[transition-state theory on r²SCAN-D4//PBE0-D3(BJ)] the gas-phase reaction ReO3Et → ReO3H + C2H4 (remark: not checked against measurements): log10 of the high-pressure-limit rate constant in s⁻¹ at 200 °C = -14.5, log10 of the high-pressure-limit rate constant in s⁻¹ at 300 °C = -9.8, log10 of the high-pressure-limit rate constant in s⁻¹ at 400 °C = -6.4
[ωB97M-V/C-PCM//B3LYP-D4 with no outer waters] reaction [NbOF2(OH)2(H2O)]⁻ + HF ⇌ [NbOF3(OH)(H2O)]⁻ + H2O in aqueous solution (remark: not checked against measurements, and ωB97M-V/SMD's mean absolute error on binding constants is 8.1 log units): decadic logarithm of Keq at 25 °C = 10.6